According to RPBE on rescaled r²SCAN geometries, P trapped at a vacancy of N in Ti2N (space group P42/mnm) (P next to 6 Ti) (remark: not checked against measurements; the lowest interstitial has a host atom off its site, which may take a high barrier to reach; in the undisturbed crystal it would dissolve less, bind to vacancies more strongly and perhaps move faster) has a binding energy of interstitial P to the vacancy (positive if they attract, without zero-point energy) of 1.89 eV and a binding energy of interstitial P to the vacancy (positive if they attract, with zero-point energy from r2SCAN) of 1.88 eV.